4H-SiC, complex formed by a vacant Si site and an interstitial O atom, 4H polytype, charge -1, spin 1/2, on the hexagonal site of Si, about Cs symmetry, nucleus: C with 4 Si at 1.88 to 1.90 Å, 2.87 Å from the atom with the most spin; DD-PBE0 on HSE06 geometries; isotropic ¹³C hyperfine coupling constant 11.7 MHz; ¹³C anisotropic hyperfine parameter b (A∥ = a + 2b) 2.78 MHz; net spin within the atom's Voronoi cell 0.026 electrons